Computed values

At the HSE06 level, PtRh4Au4 (I4/mmm) shows a net moment of 0.65 μB per atom. According to HSE06, SnMg$_{2}$O$_{4}$ (#12) has a calculated smallest direct gap of 4.600 eV. At the PET-OMat-S (machine-learned potential) level, Hg2MgZn3S6 (Cm) shows a volume of 22.8 Å³ per atom. According to PBEsol, AlAg$_{6}$Zn (#187) (keeping the MgAg$_{6}$Al lattice) has a density of states within about 0.2 eV of the Fermi level of 0.316 states/eV per atom. At the PBEsol level, AlTiAu$_{2}$ (#225) (keeping the Zr$_{2}$TiAl lattice) shows a density of states within about 0.2 eV of the Fermi level of 0.678 states/eV per atom and a mean Fermi velocity of 3.660 10⁵ m/s. According to r2SCAN, BiSc$_{2}$SbSe$_{2}$ (#99) has a density of 6.390 g/cm³, a mean distance to the nearest neighbour of 2.816 Å, a mean distance from Sb to its 5 nearest neighbours of 3.032 Å and a mean distance from Bi to its 5 nearest neighbours of 3.059 Å. At the AM05 level, Li2CuVS3Se (No. 8) (remark: doubtful) shows a hole mass (harmonic mean over directions) of 1.600 m_e. At the LDA level, Zn$_{4}$SnSe$_{2}$Te$_{3}$ (#160) shows a calculated band gap of 0.00 eV. At the SCAN level, Cu$_{4}$SiGeTe$_{6}$ (#8) shows a density of states within about 0.4 eV of the Fermi level of 0.203 states/eV per atom. At the r2SCAN+rVV10 level, InFeF6 (P-1) (-1.5% uniaxial strain along [11-20], other dimensions held) shows a net moment of 0.00 μB per atom. At the r2SCAN level, Sc6Ru2LiAg3 (I4mm) shows a volume of 18.7 Å³ per atom. At the BEEF-vdW level, Sn$_{3}$Si$_{2}$C$_{3}$ (#42) shows a density of states within about 0.2 eV of the Fermi level of 0.499 states/eV per atom. According to r2SCAN, Ti3Pt4 (I4/mmm) has a lattice constant a of 3.345 Å, a lattice constant c of 19.91 Å, a density of 13.77 g/cm³, a mean distance to the nearest neighbour of 2.632 Å, a shortest distance from Ti to its first shell of neighbours of 2.578 Å and a longest distance from Ti to its first shell of neighbours of 3.345 Å. According to rev-vdW-DF2, CoAlCa2O5 (P1, no. 1) (remark: not the ground state) has a net moment of 0.33 μB per atom. At the r2SCAN+D3(BJ)-ATM+SOC level, Mo6B3C (Amm2) (-0.5% biaxial strain in the (001) plane) shows a calculated band gap of 0.00 eV. At the AM05 level, half-Heusler PtTiGe (#216) ((001) biaxial strain, ε = -0.8%) shows a volume of 17.2 Å³ per atom. At the PBEsol level, HfSc$_{2}$Te$_{4}$ (#65) (remark: without LO-TO splitting) shows a top optical phonon of 242 cm⁻¹. At the HSE06 level, As$_{2}$Ga$_{2}$AlSb$_{5}$ (#160) shows a volume of 31.3 Å³ per atom. According to r2SCAN, HgCdSr$_{4}$As$_{4}$ (#8) (remark: without LO-TO splitting) has a top optical phonon of 178 cm⁻¹. According to PBEsol, NaYW2O8 (I-4) (remark: without LO-TO splitting) has a top optical phonon of 904 cm⁻¹. According to PBEsol, Ga$_{5}$N$_{2}$P$_{2}$As (#160) has an energy of formation of -0.18 eV per atom. According to rev-vdW-DF2, Zr$_{5}$Si (#155) has a density of states within about 0.2 eV of the Fermi level of 0.987 states/eV per atom. According to HSE06, MnScAgCl$_{6}$ (#149) (remark: without LO-TO splitting) has a top optical phonon of 298 cm⁻¹. According to r2SCAN+rVV10, graphite (C) (#194) has a calculated band gap of 0.00 eV. Experiment gives C (P63/mmc) a band gap of 0.0 eV (graphite, 0 K).